Computed values

reaction Hhfac* → hfac* + H* on Ru(0001), Hhfac: hexafluoroacetylacetone (enol), hfac: hexafluoroacetylacetonate; RPBE//rev-vdW-DF2 (remark: not checked against measurements); reaction energy with each species adsorbed separately -0.37 eV